| formula | symmetry | method | result |
|---|---|---|---|
| AmCl$_{4}$ | No. 2 | r2SCAN+rVV10 shifted to the HSE06 gap | refractive index at long wavelengths 1.90; electronic permittivity 3.60; refractive index at 589 nm 1.97; birefringence at long wavelengths 0.335; birefringence at 589 nm 0.396; onset of direct absorption at 1 per μm 2.76 eV |
| CaCu$_{3}$Co$_{4}$O$_{12}$ | No. 204 | r2SCAN+U | shear modulus 119 GPa; Young's modulus 301 GPa; Poisson ratio 0.27; density 6.14 g/cm³; hydrostatic bulk modulus 214 GPa; universal anisotropy index 0.01 |
| SrZn2Ge2 | C2/m | r2SCAN | colour CIELAB (L*) 78; colour CIELAB (a*) 2; colour CIELAB (b*) -2; colour CIELAB (C*) 3 |
| YMgZn$_{5}$ | No. 62 | r2SCAN | states at the Fermi level per eV per atom of its element (Y 4d) 1.07; states at the Fermi level per eV per atom of its element (Zn 3d) 0.009 |
| Cu$_{6}$AuSi$_{2}$ | No. 12 | r2SCAN | states at the Fermi level per eV per atom of its element (Cu 3d) 0.097; states at the Fermi level per eV per atom of its element (Au 5d) 0.066; states at the Fermi level per eV per atom of its element (Si 3p) 0.41 |
| K$_{2}$ThSi$_{3}$O$_{9}$ | No. 176 | r2SCAN | field gradient Vzz (K) 2.57 ×10²¹ V/m²; field gradient's asymmetry (K) 0.00; quadrupole coupling size (K) 3.74 MHz; highest NQR line (K) 1.87 MHz; field gradient Vzz (Th) 6.08 ×10²¹ V/m²; field gradient's asymmetry (Th) 0.00 |
| Mn$_{8}$Fe$_{3}$N$_{8}$ | No. 12 | r2SCAN | largest spin moment within a sphere 3.26 μB |
| KBeInCl$_{4}$ | No. 11 | r2SCAN+rVV10 | mean electron mass 2.80 electron masses |
| ScCoSi$_{3}$ | No. 107 | r2SCAN | quadrupole coupling size (Co) 7.93 MHz; highest NQR line (Co) 1.70 MHz |
| NiIrPt2 | Cmmm | r2SCAN | interband ε2 (0.5 eV) 141; interband ε2 (0.75 eV) 74; interband ε2 (1 eV) 48; interband ε2 (1.25 eV) 36; interband ε2 (1.5 eV) 32; interband ε2 (2 eV) 24 |
| La$_{2}$Cu$_{2}$O$_{5}$ | No. 84 | r2SCAN+U | largest spin moment within a sphere 0.60 μB; best other order less best altermagnet -15 meV per magnetic atom |
| BaTe$_{4}$O$_{9}$ | No. 15 | r2SCAN | hole mass (along b) 1.2 m_e; hole mass (at 17° from c) 6.7 m_e; hole mass (at 17° from the normal to the bc plane) 11 m_e |
| Ra$_{3}$Bi$_{2}$MgO$_{9}$ | No. 164 | r2SCAN | field gradient Vzz (Bi) 8.88 ×10²¹ V/m²; field gradient's asymmetry (Bi) 0.00; quadrupole coupling size (Bi) 90.6 MHz; highest NQR line (Bi) 15.1 MHz; field gradient Vzz (Mg) -0.06 ×10²¹ V/m²; field gradient's asymmetry (Mg) 0.00 |
| TiPdPt | No. 62 | r2SCAN | calculated band gap 0.00 eV |
| Cu$_{2}$HgSnTeS$_{3}$ | No. 8 | r2SCAN | shear modulus 22.8 GPa; Young's modulus 61.0 GPa; Poisson ratio 0.34; density 5.95 g/cm³; hydrostatic bulk modulus 63.3 GPa; universal anisotropy index 0.85 |
| Ba2Ca3Zn2 | Cmmm | r2SCAN | electrons per atom (filled shells, Ba 5p) 6.0; band centre from the Fermi level (filled shells, Ba 5p) -14.45 eV; electrons per atom (filled shells, Zn 3d) 10; band centre from the Fermi level (filled shells, Zn 3d) -7.11 eV |
| ZrVSn | No. 129 | r2SCAN | energy of formation -0.39 eV per atom |
| ScZrCu2 | Pm | r2SCAN | bulk modulus 102 GPa |
| Li$_{4}$VTe$_{3}$O$_{12}$ | No. 3 | HSE06 | calculated least direct gap 2.42 eV; calculated band gap with spin-orbit coupling 2.35 eV |
| Na$_{6}$I$_{5}$Cl | No. 12 | r2SCAN+rVV10 | mean Bader basin volume (Na) 10.1 Å³; mean Bader basin volume (I) 54.0 Å³; mean Bader basin volume (Cl) 40.0 Å³ |
| GdNi$_{4}$As$_{2}$ | No. 136 | r2SCAN | largest spin moment within a sphere 7.04 μB; mean spin splitting in the top 1 eV of filled states 0.023 eV; mean spin splitting in the bottom 1 eV of empty states 0.038 eV; largest spin polarisation of a current 27 %; best other order less best altermagnet 1.8 meV per magnetic atom |
| Sc3Co2Si4 | C2/m | r2SCAN | electrons per atom (filled shells, Sc 3d) 2.0; band centre from the Fermi level (filled shells, Sc 3d) -2.25 eV; electrons per atom (filled shells, Co 3d) 8.0; band centre from the Fermi level (filled shells, Co 3d) -2.12 eV; electrons per atom (filled shells, Si 3p) 3.1; band centre from the Fermi level (filled shells, Si 3p) -3.53 eV |
| Co$_{3}$Si | No. 140 | r2SCAN | states at the Fermi level per eV per atom of its element (Co 3d) 0.87; states at the Fermi level per eV per atom of its element (Si 3p) 0.12 |
| Nb5Mo4Ir | P4/mmm | r2SCAN | electrons per atom (filled shells, Nb 4d) 4.1; band centre from the Fermi level (filled shells, Nb 4d) -2.46 eV; electrons per atom (filled shells, Mo 4d) 5.3; band centre from the Fermi level (filled shells, Mo 4d) -2.15 eV; electrons per atom (filled shells, Ir 5d) 7.9; band centre from the Fermi level (filled shells, Ir 5d) -3.70 eV |
| LiMgGa$_{2}$Br$_{5}$ | No. 36 | r2SCAN+rVV10 | hole mass (along a) 0.65 m_e; hole mass (along c) 0.95 m_e; hole mass (along b) 2.1 m_e |
| Sr$_{3}$Al$_{3}$N$_{5}$ | No. 2 | r2SCAN | elastic constant (C24) 3.1 GPa; elastic constant (C25) 0.0 GPa; elastic constant (C26) 22.7 GPa; elastic constant (C34) 7.6 GPa; elastic constant (C35) -28.1 GPa; elastic constant (C36) -2.3 GPa |
| Li$_{3}$CaReN$_{3}$ | No. 148 | r2SCAN | hole mass (in the ab plane) 1.4 m_e; hole mass (along c) 1.7 m_e |
| CrNiPd$_{4}$ | No. 12 | r2SCAN | energy of formation -0.06 eV per atom |
| RbScSe$_{2}$ | No. 194 | HSE06 | calculated band gap 2.33 eV |
| PbGa$_{2}$NpCl$_{8}$ | No. 10 | HSE06 | calculated least direct gap 2.02 eV |
| C7H6BFO3 | P-1 | r2SCAN+rVV10 | electrons per atom (filled shells, C 2p) 2.7; band centre from the valence band top (filled shells, C 2p) -4.39 eV; electrons per atom (filled shells, H 1s) 0.6; band centre from the valence band top (filled shells, H 1s) -5.64 eV; electrons per atom (filled shells, B 2p) 1.3; band centre from the valence band top (filled shells, B 2p) -4.34 eV |
| Ra$_{2}$InSbO$_{6}$ | No. 225 | r2SCAN | electron density of states mass 0.18 m_e; effective density of conduction states at 300 K 1.9e+18 per cm³; distance to the next conduction band 4.79 eV; hole mass 2.3 m_e; hole density of states mass 9.5 m_e; effective density of valence states at 300 K 7.4e+20 per cm³ |